Simulation summary

* amorphous ternary oxide containing indium and gallium in a mole ratio of 1 to 5, Ga atom (neighbours O at 1.82, 1.83 and 1.86 Å; H at 1.61 Å; nearest metal Ga at 3.02 Å; 1.61 Å from the defect) at an O vacancy holding one H (charge +1; as H on metal; the missing O was bonded to 1 In and 2 Ga; nearest metals Ga at 1.7 Å, In at 2.1 Å, Ga at 2.3 Å, Ga at 3.2 Å and Ga at 3.4 Å): r2SCAN ΔSCF (remark: not checked against measurements; a learned potential made the glass; without the cell's charged background, about 0.2 eV higher per unit of positive charge) ΔE_B(Ga 2p) with respect to the pristine-film Ga average 0.51 eV
* reaction TaH2(NH3)Cp2* → TaH2Cp2* + NH3* on N-terminated ε-TaN(10-11): harmonic transition-state theory on optB88-vdW//rev-vdW-DF2 (remark: the same calculation in rev-vdW-DF2 missed its lab check on barriers; an adsorbate's ring lies on the surface, and has nearly left its metal) log10(k_1/s⁻¹), forward step, T = 200 °C 8.4, log10(k_1/s⁻¹), forward step, T = 300 °C 9.6, log10(k_1/s⁻¹), forward step, T = 400 °C 10.5, log10 of the reverse rate constant in s⁻¹ at 300 °C, per site at unit coverages -2.9
* NH2- and NH-covered beta-phase Si3N4(0001) (6.0 and 6.0 per nm², respectively), N atom (in C6H18N3Zr; bonded to 2 C and Zr; one of 2 alike) of the adsorbed product of the step N-Zr(NEtMe)3* + NH3 → N-Zr(NH2)(NEtMe)2* + HNEtMe (earlier: Zr(NEtMe)4 binds at N-H and loses NEtMe as HNEtMe), coverage = 0.67/nm2: PBEsol ΔSCF on r2SCAN+rVV10 geometries (remark: not checked against measurements; the product may have lower forms) N 1s binding energy shift relative to N bonded to 2 C and Zr in gas-phase TEMAZ -1.56 eV
* two-dimensional TiOI2 monolayer with the NbOI2-type lattice, uniform polarization switching, lattice not relaxed along the path: r2SCAN (remark: not checked against measurements) polarization switching barrier 134.07 meV per 8-atom cell
* clean (0001) facet of hexagonal La2O3, band of the antisymmetric deformation of CH3 bonded to N (mixed with the umbrella of CH3 bonded to N; 4 modes per cell) at the reacting site after the step SiMe3(NMe2) → SiMe3* + NMe2*, A_cell = 1.2 nm²: PBEsol (remark: not checked against measurements; the product may have lower forms; rough, from few k-points) total in-plane IR intensity per cell (both components added) 15 km/mol
* the reaction Ir(acac)(CO)2* → Ir(CH3C(O)CC(CH3)O)(CO)2* + H* on Ir(111) precovered with 5.6 NH per nm², 1.61 nm² cell, acac: acetylacetonate: rev-vdW-DF2 (remark: this method missed its lab check on clean surfaces' barriers; the layer has a lower arrangement that the search missed; the barrier may be far too high, as the path may not begin at the reactant's lowest pose; the layer rearranges into a higher form than its reference, and a lower one may exist; the search may have missed a lower arrangement of the layer; it binds differently on the clean surface) E_TS(covered) − E_TS(clean), both relative to the gas phase 0.85 eV
* pristine (010) facet of Pnma NiSi (smallest lattice constant b), C atom (bonded to 3 H and C) of intact adsorbed BuSH, coverage = 0.89/nm2: r2SCAN ΔSCF on r2SCAN+rVV10 geometries (remark: not checked against measurements; the thin slab distorts; the surface is metastable, as it has a lower form; at best metastable, as a reacted form is lower) initial-state part of the C 1s shift (relative to C bonded to 3 H and C in gaseous BuSH, after adding the adsorbate-free surface's work function) 0.66 eV
* theta-Al2O3, F_O–N_O, charge -1, spin 1/2, on the O site with 3 Al at a mean 1.83 Å and the O site with 4 Al at a mean 1.93 Å, about C1 symmetry, nucleus: F with 2 Al at 1.82 to 1.89 Å, part of the defect, 1.82 Å from the atom with the most spin: HSE06 (remark: this charge is never the stable one; in a test radical the isotropic part was over 25% off the all-electron value) smallest-magnitude principal value of the ¹⁹F hyperfine tensor 937 MHz, intermediate-magnitude principal value of the ¹⁹F hyperfine tensor 942 MHz, largest-magnitude principal value of the ¹⁹F hyperfine tensor 1099 MHz, core spin-polarization component of the ¹⁹F isotropic HFCC -14.3 MHz
* H interstitial at the Al-terminated θ-CuAl2(001)–N-terminated WC-type TaN(0001) coincidence interphase boundary, areal solute density 1/1.08 nm⁻², commensurate 3:15 surface cells, θ = 15°, ε(TaN) = 0.1%, -3.7%: PBEsol (remark: the same calculation in r2SCAN missed its lab check; an idealized interface, with no sites tried inside the TaN; the fracture surfaces are metastable; the conductor would break within itself first) free-surface minus interface segregation energy per solute atom (Rice-Wang, negative = embrittling), with the solute on the CuAl2 fracture surface -0.09 eV
* ordered Mg0.5Zn0.5Se (#115), Ta_Zn, ordered alloy: HSE06 highest stable charge state 3 e, lowest stable defect charge state 0.00 e
* wet-etch step in which HCl in water breaks the Ga-O bond of the Ga2O3 cluster model GaCl2(H2O)-OGa(OH)2(H2O), pathway with the new ligand coordinating to the metal first, 3 additional explicit waters, preformed etchant complex at 1 mol/L: ωB97M-V/SMD//B3LYP-D4 (remark: this method missed its lab check; includes the metal's uptake of water; the metal may hold too few waters; forms with a further bridge, which can be much lower, were left out) relative Gibbs energy of the pre-reactive complex (25 °C, separated reactants as zero) -39.8 kJ mol⁻¹, ΔG of TS1 for Ga-Cl bond formation at 25 °C with respect to the separate reactants -5.9 kJ mol⁻¹, ΔG(INT) relative to isolated reactants (bond unbroken, new metal-bound group other than H₂O, T = 25 °C) -37.5 kJ mol⁻¹, ΔG of TS2 vs. separated reactants (Ga–O cleavage, 25 °C) -8.1 kJ mol⁻¹, ΔG of the product complex vs. separated reactants (25 °C) -23.2 kJ mol⁻¹
* Si(100)-(2×1):H with one H per dimer atom, etch step (*Si)2(*SiH)Si• + HBr(g) → (*Si)2(*SiH)SiBr + H(g) (the dangling bond taking Br from HBr), 1.18 nm² slab model: HSE06-D3(BJ)//r2SCAN+rVV10 with a CCSD(T) cluster correction (remark: not checked against measurements) adsorption energy of the pre-reaction complex (negative if exothermic) -0.12 eV, reaction energy from separated reactants to separated products 0.21 eV, reaction energy from separated reactants to adsorbed products 0.26 eV, desorption energy of the gas-phase product -0.05 eV
* amorphous InGaZnO4 surface with OH at an areal density of 6.9 nm⁻², Si atom (in C2H7NSi; bonded to H and N, and to 2 O of the surface) of the adsorbed product of the step O-H* + O-SiH(NMe2)2* → (O)2SiH(NMe2)* + HNMe2 (earlier: SiH(NMe2)3 binds at O-H and loses NMe2 as HNMe2), coverage = 0.86/nm2: r2SCAN on r2SCAN+rVV10 geometries (remark: one small patch, and a learned potential made the glass; the surface is metastable, as it has a lower form; the product may have lower forms) Bader atomic charge q(Si) in the electronic ground state 3.04 e, final-state Bader charge of Si, including the core-hole charge 2.91 e, Bader electron gain ΔN of the adsorbate in response to core ionization (overestimates the transferred charge) 0.45
* the reaction CH3OH* → CH3O* + H* on Rh(211) precovered with 1.7 acac per nm², 1.78 nm² cell, acac: acetylacetonate: harmonic transition-state theory on r2SCAN+rVV10//rev-vdW-DF2 (remark: the same calculation in rev-vdW-DF2 missed its lab check on clean surfaces' barriers; the barrier may be too high, as the path starts above the reactants' lowest state; the slab's lower magnetic state isn't used) log10(k_1/s⁻¹), forward step, T = 200 °C 6.5, log10(k_1/s⁻¹), forward step, T = 300 °C 7.7, log10(k_1/s⁻¹), forward step, T = 400 °C 8.6, log10 of the reverse rate constant in s⁻¹ at 300 °C, per site at unit coverages 3.3
* Al(CH3)3* → Al(CH3)2* + CH3* on CH3-precovered (7.8 nm⁻²) Al/Ir-terminated IrAl(110), lateral cell area: 1.02 nm²: harmonic transition-state theory on RPBE//rev-vdW-DF2 (remark: the surface itself rearranges; the layer rearranges into a higher form than its reference, and a lower one may exist; getting through the layer probably has a higher barrier; no saddle was found on the path) log₁₀ of the reaction probability per gas-surface collision at 300 °C, without blocking by the layer -36.5
* [TeOF3(OH)]2− in water, SPY-5, singlet: B3LYP-D4/C-PCM with no outer waters maximum harmonic frequency ω_max 3750 cm^-1